Formula; Space group; Method; Remark; Theoretical band gap [eV]; experiment
Sr3Lu2Si3O12; Ia-3d; hybrid DFT (HSE06); -; 5.27; -
Pt8Zn6Te; P4/mmm; hybrid DFT (HSE06); -; 0.00; -
Cu4Pd12S7; I-43m; DFT (r2SCAN); -; 0.00; -
KTaO2; P63/mmc; hybrid DFT (HSE06); -; 1.94; -
Sr6ZrO8; Fm-3m; PBE0; -; 6.04; -
Bi12SiO20; I23; DFT (r2SCAN); -; 2.91; band gap = 3.2 eV (single crystal)
ordered Ba0.5Sr1.5MnTiO6; Pmmm; hybrid DFT (HSE06); -; 2.29; -
Sr5Bi2Te2; Cmcm; r²SCAN+rVV10; -; 0.94; -
MgInAsTe; Pca21; hybrid DFT (HSE06); -; 1.83; -
NaNbN2; P2/c; hybrid DFT (HSE06); -; 2.33; -
NaDyS2; R-3m; hybrid DFT (HSE06); 4f levels left out; 3.16; -
RuGe20Te2; P-3m1; r²SCANh; -; 0.44; -
Ba5SrPb2Ti3SnO18; P1; G0W0 with spin-orbit coupling; -; 2.33; -
Hf2Zr2C2O2N; R-3m; DFT (r2SCAN); -; 0.00; -
Li3In7P8; I-4m2; G0W0 with spin-orbit coupling; -; 1.44; -
BaNiC2; P4/mmm; hybrid DFT (HSE06); -; 0.00; -